DFT results

La2Ir4AuGe3 (space group P-4m2) / r2SCAN / states at the Fermi level: 0.48 per eV per atom